Simulation summary

We ran r²SCAN+rVV10 on a tetragonal InGaAs2(112) [zincblende (110)]/tetragonal MnF2(100) junction and found that its ideal work of separation is 0.383 J/m2, its minimum atom–atom distance between film and substrate is 2.34 Å and its dipole potential step across the interface is -0.372 eV. When a cubic La2Hf2O7(110)/tetragonal CuInS2(110) junction is calculated with r²SCAN+rVV10, the ideal work of separation is 0.738 J/m2, the minimum atom–atom distance between film and substrate is 2.09 Å and the dipole potential step across the interface is -1.78 eV. We ran r²SCAN+rVV10 on a rock-salt LiF(100)/tetragonal Ba2SnO4(001) junction and found that its ideal work of separation is 0.604 J/m2, its minimum atom–atom distance between film and substrate is 1.95 Å and its dipole potential step across the interface is 1.09 eV. When a tetragonal MgF2(110)/cubic CdSe(110) junction is calculated with r²SCAN+rVV10, the ideal work of separation is 0.291 J/m2, the minimum atom–atom distance between film and substrate is 2.43 Å and the dipole potential step across the interface is -0.0413 eV. When a TiO2(112) [I41/amd]/tetragonal Ga2AsP(001) [zincblende (100)] junction is calculated with r²SCAN+rVV10, the ideal work of separation is 0.872 J/m2, the minimum atom–atom distance between film and substrate is 1.86 Å and the dipole potential step across the interface is 0.616 eV. When Pm-3m ScAl3(100) on Pbam PbZrO3(001) is calculated with r²SCAN+rVV10 (remark: this method failed a lab check: work of separation), the ideal work of separation is 1.80 J/m2. When a trigonal MgBr2(0001)/cubic BeS(111)A junction, lattice match 4 is calculated with r²SCAN+rVV10, the ideal work of separation is 0.214 J/m2, the minimum atom–atom distance between film and substrate is 3.34 Å and the dipole potential step across the interface is -0.130 eV. When a cubic BaO(100)/cubic GaP(100) junction is calculated with r²SCAN+rVV10, the ideal work of separation is 1.23 J/m2, the minimum atom–atom distance between film and substrate is 1.91 Å and the dipole potential step across the interface is -3.14 eV. We ran r²SCAN+rVV10 on a bcc Na(110)/hexagonal AlN(10-10) junction, lattice match 2 (remark: this method failed a lab check: work of separation) and found that its ideal work of separation is 0.995 J/m2. When Pt(001) on top of baddeleyite-structured HfO2(001) is calculated with r²SCAN+rVV10 (remark: this method failed a lab check: a work of adhesion's change between two substrates), the ideal work of separation is 1.52 J/m2, the metal–substrate work of adhesion Wa (not exceeding 2σ_metal) is 1.52 J/m2 and the contact angle is 113 deg. When a hexagonal Nb5N6(0001)/cubic InSb(111)A junction is calculated with r²SCAN+rVV10 (remark: this method failed a lab check: work of separation), the ideal work of separation is 1.46 J/m2. When an orthorhombic Cu3Sn(100)/rhombohedral LaAlO3(0001) junction is calculated with r²SCAN+rVV10 (remark: this method failed a lab check: work of separation), the ideal work of separation is 0.621 J/m2. When a fcc Al(110)/tetragonal ZnF2(100) junction, lattice match 3 is calculated with r²SCAN+rVV10 (remark: this method failed a lab check: work of separation), the ideal work of separation is 1.03 J/m2. We ran r²SCAN+rVV10 on a cubic HfO2(111)/triclinic In4Sn3O12(01-1) junction and found that its ideal work of separation is 2.45 J/m2, its minimum atom–atom distance between film and substrate is 2.04 Å and its dipole potential step across the interface is 0.128 eV. When a β-PbF2(110)/orthorhombic BaZnF4(010) junction is calculated with r²SCAN+rVV10, the ideal work of separation is 0.784 J/m2, the minimum atom–atom distance between film and substrate is 2.47 Å and the dipole potential step across the interface is -0.547 eV. We ran r²SCAN+rVV10 on a fcc Au(111)/trigonal La2O2Se(01-11) junction (remark: this method failed a lab check: work of separation) and found that its ideal work of separation is 0.913 J/m2. When F-43m ZnS(110) on Cmc21 Bi2GeO5(100), fit 2 is calculated with r²SCAN+rVV10, the ideal work of separation is 0.505 J/m2, the minimum atom–atom distance between film and substrate is 1.99 Å and the dipole potential step across the interface is -0.0983 eV. We ran r²SCAN+rVV10 on a cubic LiCl(100)/monoclinic Lu2WO6(101) junction and found that its ideal work of separation is 0.831 J/m2, its minimum atom–atom distance between film and substrate is 1.86 Å and its dipole potential step across the interface is -0.650 eV. We ran r²SCAN+rVV10 on a cubic RbCl(100)/cubic CdTe(100) junction and found that its ideal work of separation is 0.323 J/m2, its minimum atom–atom distance between film and substrate is 2.74 Å and its dipole potential step across the interface is -1.06 eV. When Ta(110) on top of Hf-terminated SrHfO3(010) is calculated with r²SCAN+rVV10 (remark: this method failed a lab check: a work of adhesion's change between two substrates), the ideal work of separation is 1.93 J/m2, the metal–substrate work of adhesion Wa (not exceeding 2σ_metal) is 1.93 J/m2 and the contact angle is 109 deg. When a cubic CaS(100)/fluorite ThO2(111) junction is calculated with r²SCAN+rVV10, the ideal work of separation is 0.542 J/m2, the minimum atom–atom distance between film and substrate is 2.52 Å and the dipole potential step across the interface is 0.217 eV. When a cubic YPt3(100)/rock-salt MgO(100) junction is calculated with r²SCAN+rVV10 (remark: this method failed a lab check: work of separation), the ideal work of separation is 1.40 J/m2. When a rhombohedral HgIn(01-12)/zinc-blende AlSb(110) junction is calculated with r²SCAN+rVV10 (remark: this method failed a lab check: work of separation), the ideal work of separation is 0.732 J/m2. We ran r²SCAN+rVV10 on R-3m PtCoO2(01-12) on P63/mmc Ti2AlC(0001), fit 2 and found that its ideal work of separation is 5.13 J/m2, its minimum atom–atom distance between film and substrate is 1.90 Å and its contact potential difference is 0.194 eV. When W(110) on top of LiF(001) is calculated with r²SCAN+rVV10 (remark: this method failed a lab check: a work of adhesion's change between two substrates), the ideal work of separation is 0.350 J/m2, the metal–substrate work of adhesion Wa (not exceeding 2σ_metal) is 0.348 J/m2 and the contact angle is 156 deg. When a tetragonal SnO2(100)/rhombohedral Al2O3(0001) junction is calculated with r²SCAN+rVV10, the ideal work of separation is 0.834 J/m2, the minimum atom–atom distance between film and substrate is 1.88 Å and the dipole potential step across the interface is 0.128 eV. When a tetragonal CdAs2(100)/cubic GaAs(111)B junction is calculated with r²SCAN+rVV10, the ideal work of separation is 1.13 J/m2, the minimum atom–atom distance between film and substrate is 2.45 Å and the dipole potential step across the interface is -0.134 eV. When P42/mnm CoGa3(001) on Fm-3m SrS(100) is calculated with r²SCAN+rVV10 (remark: this method failed a lab check: work of separation), the ideal work of separation is 0.992 J/m2. When a tetragonal FePd(100)/cubic ZnS(110) junction is calculated with r²SCAN+rVV10 (remark: this method failed a lab check: work of separation), the ideal work of separation is 1.58 J/m2. We ran r²SCAN+rVV10 on a trigonal MgI2(0001)/trigonal SnS2(0001) junction and found that its ideal work of separation is 0.184 J/m2, its minimum atom–atom distance between film and substrate is 3.77 Å and its dipole potential step across the interface is -0.0878 eV. We ran r²SCAN+rVV10 on a rhombohedral NaHF2(01-12)/hexagonal ZnO(10-10) junction and found that its ideal work of separation is 0.921 J/m2, its minimum atom–atom distance between film and substrate is 2.12 Å and its dipole potential step across the interface is -1.17 eV. When a cubic KBr(100)/tetragonal K2PdCl4(001) junction is calculated with r²SCAN+rVV10, the ideal work of separation is 0.225 J/m2, the minimum atom–atom distance between film and substrate is 3.20 Å and the dipole potential step across the interface is 1.21 eV.